Computed values

HfMn5Al7 [Imm2] by r2SCAN -> states at Fermi level with spin-orbit coupling 0.53 per eV per atom, cohesive energy with spin-orbit coupling 3.92 eV/atom
CoNb2O6 [Pbcn] by r²SCAN+U -> field gradient Vzz (Co) 9.26 ×10²¹ V/m², field gradient's asymmetry (Co) 0.45, quadrupole coupling size (Co) 94.1 MHz, highest NQR line (Co) 19.7 MHz, field gradient Vzz (Nb) 7.33 ×10²¹ V/m², field gradient's asymmetry (Nb) 0.28
Pd2ZnIn2 [P-3m1] by r2SCAN -> field gradient Vzz (Pd) -1.87 ×10²¹ V/m², field gradient's asymmetry (Pd) 0.00, quadrupole coupling size (Pd) 29.9 MHz, highest NQR line (Pd) 8.96 MHz, field gradient Vzz (Zn) 6.81 ×10²¹ V/m², field gradient's asymmetry (Zn) 0.00
Y2Al2Ge [Cmcm] by r2SCAN -> mean Bader charge (Y) 1.54 e, mean Bader charge (Ge) -2.38 e